Simulation summary

Crystal	Case	Theory	Remark	Core-level O 1s binding energy (from the vacuum level of the adsorbate-free surface, calibrated to one measured line) [eV]	Core-level O 1s binding-energy shift (relative to the substrate's own line) [eV]
α-cristobalite SiO2(101) with 4.9 single silanols per nm²	O atom (in C9H23Al2O2; bonded to C and 2 Al; one of 2 alike) of the adsorbed product of the step O-SiMe3* + [AlMe2(OiPr)]2 → O-Al2Me3(OiPr)2* + SiMe4 (earlier: SiMe3(NMe2) binds at O-H and loses NMe2 as HNMe2), coverage 0.61 per nm²	PBEsol ΔSCF on r2SCAN+rVV10 geometries	its lab check passed, but had no case like this; the product may have lower forms	537.96	0.02